ScAuIn5 (P4/mmm) / WC (remark: doubtful: it includes the strain energy of another functional's geometry) / E_f -0.22 eV atom⁻¹
Ba2Zn2AsSbF2 (P4mm) / PET-MAD-S 1.6 (machine-learned potential) / E_f -2.09 eV atom⁻¹
BaSrHfS4 (P21/m) / MS1 (remark: doubtful: it includes the strain energy of another functional's geometry) / E_f -2.00 eV atom⁻¹
Sr2Cu2CoO2Se2 (I4/mmm) / DFT (r2SCAN) (remark: doubtful: it includes the strain energy of another functional's geometry) / E_f -1.50 eV atom⁻¹
VMnGaC (P63mc) / OFR2 (remark: doubtful: it includes the strain energy of another functional's geometry) / E_f -0.39 eV atom⁻¹
Mg2Hg2Zn3CuS8 (Pm) / LAK (remark: doubtful: it includes the strain energy of another functional's geometry) / E_f -0.84 eV atom⁻¹
HfZr2Pt2NiAl3 (Ima2) / DFT (r2SCAN) / E_f -0.99 eV atom⁻¹
AuNi2VS4 (P-42m) / N12 (remark: doubtful: it includes the strain energy of another functional's geometry) / E_f -0.46 eV atom⁻¹